Simulation summary

Calculations on LiSiBO₄ (space group Pc, monoclinic) with r2SCAN meta-GGA yield a max. thickness-shear k² of 2.2 %, a maximum effective transverse piezoelectric coefficient e31,f of 0.36 C/m2 and a maximum piezoelectric energy-harvesting FOM (e31,f)²/(ε_0ε_r) of 2.4 GPa.